Simulation summary

DD-PBE0 on HSE06 geometries gives the F_O–La_Hf pair in m-hafnium oxide (charge -1, spin 1/2, on the O site with 3 Hf at a mean 2.08 Å, about C1 symmetry, nucleus: Hf with 7 O at 2.04 to 2.25 Å, 5.62 Å from the atom with the most spin) (remark: hardly checked against measurements for such a metal; this charge is never the stable one; the orbital term is left out, and may be large; the isotropic part lacks core polarization) an A_iso(¹⁷⁷Hf) of 17.4 MHz and an axial part (A∥ − A_iso)/2 of the ¹⁷⁷Hf hyperfine tensor of -0.43 MHz.
LAK on r²SCAN geometries predicts that an H on metal at two interstitial H from a split H2 (charge 0) in amorphous ternary oxide containing indium and zinc in a mole ratio of 2 to 1 (remark: such values missed their lab check, which had only other elements; a learned potential made the glass) has a mean abs(C_Q) for ²H over 4 sites of 0.042 MHz, a ²H nuclear quadrupole coupling constant C_Q (absolute value, minimum over 4 sites) of 0.032 MHz, a ²H quadrupole coupling e²qQ/h (C_Q), largest magnitude among 4 sites of 0.060 MHz and a 1σ scatter of absolute ²H C_Q values over 4 sites of 0.013 MHz.
r²SCAN+rVV10 gives the reaction O-VCl3* + H2O + H2O → O-VCl2(OH)* + HCl + H2O (co-reactant's ligand exchange; following O-H* + VCl4 → O-VCl3* + HCl; the grafted V is bonded to one O and one OH of the surface) on α-cristobalite SiO2(101) with 4.9 single silanols per nm² (1.63 nm² cell) a d(H–O) at the TS (bond formed) of 1.02 Å, a d(H–Cl) at the TS (bond formed) of 1.44 Å, a d(V–O) at the TS (bond formed) of 1.84 Å, a TS bond length of the shorter of the two O–H bonds that are cleaved of 1.38 Å, a TS bond length of the longer of the two O–H bonds that are cleaved of 1.52 Å and a d(V–Cl) at the TS (bond cleaved) of 2.58 Å.
rev-vdW-DF2 predicts that an ordered monolayer of the phosphonic acid C18H39O3P (R-PO(OH)2 → RPO3H* + H*, R = octadecyl, H* on a surface anion) on clean β-Ga2O3(010) (packing density 4.37 molecules/nm², 3 per supercell) (remark: not checked against measurements; the uncoated surface has a lower, rebuilt form; protons moved, so the layer isn't quite the equation's product) has an energy change per molecule on reaction of the gas with the uncoated surface (negative if energy is released) of -4.64 eV and a SAM formation energy per area vs the unfunctionalized surface and gas-phase precursor (favorable when negative) of -20.2 eV/nm².
rev-vdW-DF2 predicts that SiHCl2 adsorbed on Si-terminated NiSi2(111) precovered with 15.6 Si per nm² (1.15 nm² cell) (remark: the surface itself rearranges; the layer rearranges into a lower form than its reference) has a q_ads (Bader) of -0.12 e, a change in work function due to adsorption of -0.09 eV and a top harmonic vibrational frequency of the adsorbed species of 2166 1/cm.
r²SCAN+rVV10 gives W(NtBu)2(NMe2)2 adsorbed on Si0.5Ge0.5(100), with OH on each dimer's Si and H on its Ge, on alternate sides of the row (molecular adsorbate, areal density 0.41 nm⁻²) (remark: one random arrangement of the alloy) a min. d(H···N), H-bond with surface O-H as the donor of 1.88 Å, a largest Δd(W-N) on adsorption of 0.032 Å and a largest Δd(C-N) on adsorption of 0.011 Å.
LC-ωPBE-D3(BJ)/SMD//B3LYP-D4 predicts that the breaking of the In-As bond in a cluster model of InAs, In(OH)2(H2O)-AsH2, on reaction with HF in the aqueous phase (1 supplementary explicit water, [etchant] 1 mol/L, the new group coordinating to the metal as the first step) (remark: this method missed its lab check; the change with temperature is unreliable; the metal has fewer neighbors than in many solids, so may react far more easily than its film; the metal may hold too few waters; ωB97M-V's barriers on metals are below measured ones) has a log10 of the Eyring rate constant per bond (s⁻¹) at 80 °C and 1 M etchant of 0.7.
harmonic transition-state theory on r²SCAN+rVV10//rev-vdW-DF2 gives AlH(CH3)2* → AlH(CH3)* + CH3* on Cl-precovered, Al-terminated Al3Ti(110) (10.0 Cl/nm²) (supercell area of 1.4 nm²) (remark: the same calculation in rev-vdW-DF2 missed its lab check on clean surfaces' barriers; the layer has a lower arrangement that the search missed; the surface itself rearranges; may include a further rebuilding of the surface; any barrier to entering the layer is left out; only an estimate, as no saddle converged) a log10 of the reactive sticking coefficient at 300 °C, neglecting site blocking by the layer of -4.8.